First-principles data

(11-20) B8 barium monoxide surface, film 11.2 angstroms in thickness by SCAN+rVV10 (remark: doubtful: it includes the strain energy of another functional's geometry) → surface energy γ 0.80 J m⁻²
In2 Mg1 O6 Sn1 [R3], neutral Mg on the Sn site, supercell size: 40 atoms by DFT-HSE06 → computed largest eigenvalue gap in the neighborhood of the Fermi level 2.719 eV, computed occupied-unoccupied gap 0.566 eV, total spin magnetic moment of the cell 2 μB, largest local spin magnetic moment μ_spin 0.412 μB
titanium disilicide (TiSi2) [P3212], substitutional Zn on the Si site, 1 of 18 replaced by DFT-PBEsol → DOS within ~0.4 eV of EF 0.502 states/eV per atom
C4 Si3 Ta1 [Amm2], neutral Si-site vacancy (site 1 of 2), supercell size: 32 atoms by r2SCAN+SOC (remark: doubtful: the average over energy may be far from the value at the Fermi level itself, and can even change the other way) → DOS within ~0.4 eV of EF 0.082 states/eV per atom
C3 Ga1 N1 Si3 [Pm], neutral C-site vacancy (site 3 of 3), 32-atom supercell, referenced to the pure elements by DFT-PBEsol → energy of formation 4.61 eV
Pt1 S4 V1 [C2/m] by PBEsol+DMFT → maximum long-time d-shell magnetic moment in the paramagnetic phase 0.708 μB, maximum instantaneous local moment of a d shell 1.899 μB
(11-20) Co1 Ru1 Si2 Ta2 surface [R-3m], film 5.9 angstroms in thickness by HISS+SOC → DOS within ~0.2 eV of EF 0.522 states/eV per atom
Fe1 Ta1 Te2 [P3m1], nanosheet, layer count 3 by r2SCAN+rVV10 → magnetization M 0.25 μB per atom
Au4 Mg2 Ni1 [I4/mmm], neutral Ni-site vacancy, supercell size: 28 atoms by DFT-PBEsol → DOS within ~0.4 eV of EF 0.362 states/eV per atom
Ti2TaMn [P4/mmm], (110) surface, 16.8 Å film by DFT-r2SCAN → E_vac − EF 4.51 eV
MoCoGa [F-43m], Mn substituting for Co, 1 in 8 by PET-OMat-S (machine-learned potential) → substitutional energy 0.69 eV
Ag7 Au3 In2 [P3m1], neutral Au on the Ag site (site 3 of 7), 48-atom supercell, referenced to the pure elements by MACE-MPA-0 (machine-learned potential) → energy of formation -0.16 eV
Hf1 Sc5 Zn6 [Cmmm] by r2SCAN+SOC (remark: doubtful: it includes the strain energy of another functional's geometry) → ΔHf -0.38 eV per atom
Ca4Ag3Ge [R-3m], neutral Ag-on-Ge antisite, 32-atom cell by HSE12s → DOS within ~0.4 eV of EF 0.397 states/eV per atom
CuC2NH2Br, sheet by r2SCAN+D3(BJ)-ATM → electron affinity χ 3.68 eV
Al2 As5 B1 Ga2 [R3m] by OFR2 (remark: doubtful: it includes the strain energy of another functional's geometry) → ΔHf -0.27 eV per atom
Al1 Pt3 [I4/mcm], substitutional W on the Pt site (site 1 of 2), with 4.17% tungsten by MS1 → DOS within ~0.4 eV of EF 0.491 states/eV per atom
YRuP [P-62m], Au substituting for Ru, 1 in 9 by DFT-r2SCAN → DOS within ~0.4 eV of EF 0.353 states/eV per atom
(11-20) Cu4 Ga1 Pt1 surface [P-3m1], film 4.1 angstroms in thickness by DFT-r2SCAN → E_vac − EF 4.57 eV
V3Si5Ge [C2] by RPA@r2SCAN → ΔHf -0.35 eV per atom
Hg1 Mg2 Se5 Zn2 [I-4m2] by DFT-HSE06 → computed band gap 1.86 eV
ZnV2O6 [C2], Te substituting for V, 1 in 8 by DFT-PBEsol → cell parameter a 9.947 angstrom, b-axis length 3.653 angstrom, c-axis lattice parameter 6.771 angstrom, average distance from the dopant site to its 2 nearest neighbors 1.873 angstrom, lattice volume change on a per-atom basis 2.398 %
(100) Co2 Ni1 Ta1 surface [I-4m2], film 9.0 angstroms in thickness by DFT-r2SCAN (remark: doubtful) → surface energy γ 2.86 J m⁻²
In3 Ir1 [Cmcm] by r2SCAN+D3(BJ)-ATM → atomic volume 20.7 Å3/atom